Calculated properties

At the LAK level, K2Na2Cd4BiAs3 (I4mm) (remark: doubtful: it includes the strain energy of another functional's geometry) shows an energy relative to the composition-weighted average of KNaCd2Bi2 and KNaCd2As2 in their P4mm forms of 22.14 meV per atom.

At the DFT-LDA level, KNaCd2BiAs (Imm2) (remark: doubtful: it includes the strain energy of another functional's geometry) shows an energy relative to the composition-weighted average of KNaCd2Bi2 and KNaCd2As2 in their P4mm forms of 15.41 meV per atom.